DFT results

Within RPBE, diffusion of H along the Mo(110)–β-Si3N4(0001) coincidence boundary (matched at 15:2 surface cells, rotated by 19.5°, Si3N4 strained by 3.6% and 1.5%) (remark: the same calculation in r2SCAN missed its lab check; an idealized interface) is found to have a migration barrier of the interstitial H (along [-111]) of 1.09 eV and a migration barrier of the interstitial H (along [1-12]) of 0.84 eV.